DFT results

TiSi2C3 (space group I-4m2, tetragonal); PBEsol; lowest zone-centre optic mode frequency (negative when imaginary): 209.3 cm-1
GaScO3 (space group R3c, rhombohedral); PBEsol; lowest zone-centre optic mode frequency (negative when imaginary): 169.6 cm-1; lattice thermal conductivity (κ_xx + κ_yy + κ_zz)/3 at 300 K: 9.410 W/mK; lattice thermal conductivity perpendicular to the c axis at 300 K: 9.309 W/mK; lattice thermal conductivity parallel to c (300 K): 9.613 W/mK; mean phonon thermal conductivity κ_ph at 300 K, excluding phonon-isotope scattering: 9.441 W/mK
CsH2N (space group P21/m, monoclinic); PBEsol; lowest zone-centre optic mode frequency (negative when imaginary): 34.96 cm-1; ε_∞ (isotropic average): 3.054; long-wavelength index of refraction (isotropic average): 1.747
2H-MoTe2 (space group P63/mmc), +0.5% uniaxial strain along [11-20]; r2SCAN+rVV10; lowest zone-centre optic mode frequency (negative when imaginary): 23.38 cm-1